Simulation summary

[HSE06+D3] stibnite antimony sulfide, +2% axial strain in the [001] direction: longest Sb bond length in the first coordination shell = 2.811 Å, mean transverse normal strain = -0.488 %